* CaY$_{2}$S$_{4}$ (space group No. 62): r²SCAN electron DOS mass m$_{de}$ 0.70 m0, N$_{C}$ (300 K) 1.5e+19 cm⁻³, CB1–CB2 separation 0.20 eV, effective mass of a hole (m*$_{h}$) 1.1 m0, m*$_{DOS}$,h 1.6 m0, 300 K effective density of valence-band states N$_{V}$ 5.2e+19 cm⁻³
* Sr$_{3}$Pa$_{2}$MgP$_{6}$ (space group No. 12): r2SCAN+rVV10 electron band mass 0.74 m0